DFT results

NaAlGe (sodium aluminum germanide) in No. 129, (101) surface, top layer Na, then Al by r²SCAN → shift of the outer Na atoms toward the vacuum, relative to the slab midplane -0.18 Å
MgAlF₅ (magnesium aluminum fluoride) in No. 71, (110) surface, top layer half a layer of F, then F and MgAlF₂ by r²SCAN → shift of the outer F atoms toward the vacuum, relative to the slab midplane -0.33 Å
WMo in Fd-3m, (110) surface, ending in WMo over WMo by r²SCAN → shift of the outer W atoms toward the vacuum, relative to the slab midplane -0.09 Å, shift of the outer Mo atoms toward the vacuum, relative to the slab midplane -0.07 Å
Cu3Au-type PtCu₃, (110) surface, top layer half a layer of PtCu, then 2 Cu by r²SCAN → shift of the outer Pt atoms toward the vacuum, relative to the slab midplane -0.15 Å, shift of the outer Cu atoms toward the vacuum, relative to the slab midplane -0.16 Å
Zr3Fe in C2/m, (001) surface, ending in Zr over Zr and Fe by r²SCAN → shift of the outer Zr atoms toward the vacuum, relative to the slab midplane -0.21 Å
TiP-type ZrAs in P63/mmc, (10-10) surface, ending in As (out of Zr2As) over 2 Zr (out of Zr2As) and 2 As by r²SCAN → shift of the outer As atoms toward the vacuum, relative to the slab midplane -0.19 Å
Zr₂N₂Se in No. 194, (0001) surface, top layer half a layer of Se, then Zr by r²SCAN → shift of the outer Se atoms toward the vacuum, relative to the slab midplane -0.14 Å
ScTi₂N (scandium titanium nitride) in No. 65, (110) surface, top layer half a layer of Sc, then Ti by r²SCAN → shift of the outer Sc atoms toward the vacuum, relative to the slab midplane -0.19 Å
Y₂NiAlO₆ (yttrium nickel aluminum oxide) in No. 14, (010) surface, top layer O, then O and Y by r2SCAN+U → shift of the outer O atoms toward the vacuum, relative to the slab midplane -0.18 Å
Sc₂Ti₂O₇ (scandium titanium oxide) in No. 12, (111) surface, top layer O, then O and Sc by r²SCAN → shift of the outer O atoms toward the vacuum, relative to the slab midplane -0.07 Å
Co-Ir compound Co₂Ir₃ in No. 166, (0001) surface, top layer Ir, then Co, Ir and Co by r²SCAN → shift of the outer Ir atoms toward the vacuum, relative to the slab midplane -0.02 Å
Ca₃AlP₃ (calcium aluminum phosphide) in No. 62, (100) surface, top layer P, then Ca by r²SCAN → shift of the outer P atoms toward the vacuum, relative to the slab midplane -0.05 Å
TiCuSi (titanium copper silicide) in No. 62, (001) surface, top layer Ti, then Si by r²SCAN → shift of the outer Ti atoms toward the vacuum, relative to the slab midplane -0.12 Å
B19 WIr, (001) surface, top layer Ir, then W by r²SCAN → shift of the outer Ir atoms toward the vacuum, relative to the slab midplane -0.08 Å
LiWSbO₆ in No. 60, (130) surface, top layer half a layer of O, then half a layer of O and O by r²SCAN → shift of the outer O atoms toward the vacuum, relative to the slab midplane 0.11 Å
MnFe₃Si₈ (manganese iron silicide) in No. 123, (104) surface, top layer 4 Si, then MnFe₃ by r²SCAN → shift of the outer Si atoms toward the vacuum, relative to the slab midplane -0.11 Å
WFeP₈ (tungsten iron phosphide) in No. 163, (112̄0) surface, top layer P, then P and P by r²SCAN → shift of the outer P atoms toward the vacuum, relative to the slab midplane 0.01 Å
Zr₆Rh₂N (zirconium rhodium nitride) in No. 12, (100) surface, top layer Rh, then 2 Zr by r²SCAN → shift of the outer Rh atoms toward the vacuum, relative to the slab midplane -0.11 Å
Cs3CoBr5 in I4/mcm, (100) surface, ending in Cs over 2 Br by r2SCAN+U+rVV10 → shift of the outer Cs atoms toward the vacuum, relative to the slab midplane 0.04 Å
cobalt orthoborate kotoite, (001) surface, top layer Co, then 2 O by r2SCAN+U → shift of the outer Co atoms toward the vacuum, relative to the slab midplane -0.29 Å
rhombohedral lanthanum orthoferrite, (112̄0) surface, top layer 2 O, then O by r2SCAN+U → shift of the outer O atoms toward the vacuum, relative to the slab midplane -0.26 Å
CoAl2O4 in Fd-3m, (110) surface, ending in half a plane of Al over O by r2SCAN+U → shift of the outer Al atoms toward the vacuum, relative to the slab midplane -0.29 Å
La₄Ga₂O₉ (lanthanum gallium oxide) in No. 14, (201̄) surface, top layer GaO₂, then La₄O₅ by r²SCAN → shift of the outer O atoms toward the vacuum, relative to the slab midplane -0.16 Å
Heusler Cu₂ZrIn, (110) surface, top layer Cu₂ZrIn, then Cu₂ZrIn by r²SCAN → shift of the outer Cu atoms toward the vacuum, relative to the slab midplane -0.02 Å, shift of the outer Zr atoms toward the vacuum, relative to the slab midplane -0.09 Å, shift of the outer In atoms toward the vacuum, relative to the slab midplane 0.17 Å
InMoO₄ (indium molybdenum oxide) in No. 65, (111) surface, top layer O, then O and InMo by r2SCAN+U → shift of the outer O atoms toward the vacuum, relative to the slab midplane -0.12 Å
BiIrO₄ (bismuth iridium oxide) in No. 14, (001) surface, top layer O, then Bi by r²SCAN → shift of the outer O atoms toward the vacuum, relative to the slab midplane -0.11 Å
chromium thiophosphate in No. 12, (001) surface, top layer 2 S, then S by r2SCAN+rVV10 → shift of the outer S atoms toward the vacuum, relative to the slab midplane 0.02 Å
NiAs-type AlP in P63/mmc, (11-20) surface, ending in AlP over AlP by r²SCAN → shift of the outer P atoms toward the vacuum, relative to the slab midplane 0.63 Å, shift of the outer Al atoms toward the vacuum, relative to the slab midplane -0.24 Å
TiNiGe (titanium nickel germanide) in No. 62, (001) surface, top layer Ni, then Ge by r²SCAN → shift of the outer Ni atoms toward the vacuum, relative to the slab midplane -0.21 Å
B1 lead(II) selenide, (210) surface, top layer PbSe, then PbSe by r2SCAN+rVV10 → shift of the outer Se atoms toward the vacuum, relative to the slab midplane -0.12 Å, shift of the outer Pb atoms toward the vacuum, relative to the slab midplane -0.24 Å
tricadmium silicate in No. 129, (001) surface, top layer half a layer of Cd, then O by r²SCAN → shift of the outer Cd atoms toward the vacuum, relative to the slab midplane -0.56 Å
Sr₂IrN₂ (strontium iridium nitride) in No. 139, (101) surface, top layer Sr, then N by r²SCAN → shift of the outer Sr atoms toward the vacuum, relative to the slab midplane -0.21 Å